Calculated properties

2H-tungsten diselenide, tin substituting for selenium by DD-RSH-CAM => zero-phonon line for electron capture in charge state 0 0.82 eV, relaxation energy E_rel (electron capture, initial charge 0) 0.14 eV, average phonon energy for electron capture in charge state 0 15 meV, lower-bound estimate of the Huang–Rhys parameter S for electron trapping in charge state 0 9.8, classical energy barrier to non-radiative electron capture by the defect in charge state 0 0.80 eV, peak photon energy emitted if electron capture by the 0 charge state is radiative 0.68 eV
diamond cubic Si [Fd-3m], Al on Si's site next to a vacancy of Si by r2SCAN => lowest calculated energy vs. the NN pair (charge -1, separation 3.85 Å) 0.81 eV, lowest calculated energy vs. the NN pair (charge -1, separation 4.52 Å) 1.29 eV, lowest calculated energy vs. the NN pair (charge -1, separation 5.45 Å) 1.29 eV
copper vanadium selenide [P4̄3m, #215], interstitial selenium by r2SCAN with HSE06 band edges => unpaired-electron count n_unp at a net charge of +2 0.00, unpaired-electron count n_unp at a net charge of 0 0.00, unpaired-electron count n_unp at a net charge of -1 1
KCu₂NbSe₄ [Ama2, #40], niobium antisite on the copper site, site 4b at 0.25 0.39 0.25 by r2SCAN+rVV10 with HSE06 band edges => zero-phonon line for electron capture in charge state +1 1.26 eV, relaxation energy E_rel (electron capture, initial charge +1) 0.15 eV, peak photon energy emitted if electron capture by the +1 charge state is radiative 1.11 eV, emission linewidth at room temperature for electron capture by the +1 charge state 0.20 eV
AgSbF6 [Ia-3], interstitial Sb, in the growth that favours it most by r2SCAN with HSE06 band edges (remark: further charges may be stable) => E_form at the VBM (q = +3) -2.48 eV, E_form at the VBM (q = +1) -0.85 eV
ZrNi₄Ag(100) surface [F4̄3m, #216], terminated by Ag over 2 Ni by r2SCAN => work function φ 4.57 eV
MgHfRhIr(110) surface [F4̄3m, #216], terminated by MgHfRhIr over MgHfRhIr by r2SCAN => isotropic part of the surface stress tensor (positive for tension) 2.8 N/m
Mg₄RhIrGe₂(101̄1) surface [P6̄m2, #187], terminated by half a plane of Mg over Mg, MgGe and Ir and, on the other side, terminated by half a plane of Mg over MgGe and Rh by r2SCAN => average surface energy 1.30 J/m², average tensile surface stress (τ11 + τ22)/2 1.4 N/m